First-principles data

| compound | space group | system | functional | result |
|---|---|---|---|---|
| UO3 | Pm-3m | element: O, face: (1 1 0) | r2SCAN | O vacancy formation energy E_vac at the surface 2.18 eV |
| thallium hexafluorogermanate | P-3m1 | - | HSE06 | computed direct band gap 6.05 eV; computed band gap with SOC 5.80 eV |
| Ti2Pd5Ag4Pb intermetallic | P4/mmm | - | r2SCAN | B0 127 GPa |
| Ta2Cu intermetallic | I4/mmm | (1 0 3) face | the study of adsorption in HSE06+D4 (starting from r²SCAN's structures) | ΔE_O* (HSE06+D4) -3.331 eV |
| scandium sulfide Sc3S4 | I4/mmm | - | r2SCAN | γ (most stable face and termination) 0.52 J/m^2; work function ϕ of the energetically favoured termination of the easiest-to-form crystal face 3.70 eV |
| carbon dioxide | Pa-3 | As substituting for O (As_O) | the study of a defect (r²SCAN+rVV10, against HSE06's band edges) | defect formation energy at mid-gap under the most favorable growth conditions 3.65 eV |
| TlScS2 | R-3m | - | r2SCAN | average volume per atom 23.3 A^3/atom |
| silver indium tin sulfide AgIn31Sn16S16 | P2 | - | r²SCAN+rVV10 | D_calc 5.22 g/cm3; formation energy with respect to competing phases 95 meV per atom; atomisation energy per atom 3.24 eV/atom |
| SrHf3N4 | P63/mmc | - | r2SCAN | computed VBM–CBM gap 0.00 eV |
| Ce3PI3 | I4_132 | - | r2SCAN | D_calc 5.73 g/cm3; formation energy with respect to competing phases -14 meV per atom; atomisation energy per atom 4.34 eV/atom; density of states at the Fermi level 0.39 per eV per atom |
| scandium aluminum carbide Sc3AlC4 | Immm | - | r2SCAN | D_calc 3.77 g/cm3; formation energy with respect to competing phases 13 meV per atom; atomisation energy per atom 6.33 eV/atom; density of states at the Fermi level 0.22 per eV per atom |
| bismuth indium selenide BiInSe2 | C2/m | - | r²SCAN+rVV10 | B0 40 GPa |
| manganese americium nitride MnAm2N3 | Immm | - | r2SCAN | D_calc 12.12 g/cm3; formation energy with respect to competing phases -49 meV per atom; atomisation energy per atom 4.81 eV/atom; density of states at the Fermi level 0.76 per eV per atom |
| MgAgSb | I-4c2 | - | r2SCAN | D_calc 6.29 g/cm3; formation energy with respect to competing phases 24 meV per atom; atomisation energy per atom 2.63 eV/atom |
| PSe | P2_1/c | temperature: 300, carriers: electrons, doping: 19 | r2SCAN | AMSET-calculated n-type mobility at 300 K along the axis with the second-highest mobility 26 cm²/Vs; POP share of the total electron scattering rate at 300 K (pure crystal) 90 %; electron POP scattering rate at 300 K (undoped crystal) 24.3 per ps; AMSET carrier mobility at an n-type doping level of 10¹⁹ cm⁻³ and T = 300 K 15 cm²/Vs; electron conductivity σn at 300 K (10¹⁹ electrons/cm³, AMSET) 24 S/cm; maximum n-type power factor along the best axis at 300 K (AMSET) 27.7 μW/(cm K²) |
| ordered ZnTe0.8Se0.2 | P3m1 | - | r²SCAN+rVV10 | total magnetic moment per atom 0.00 μB per atom |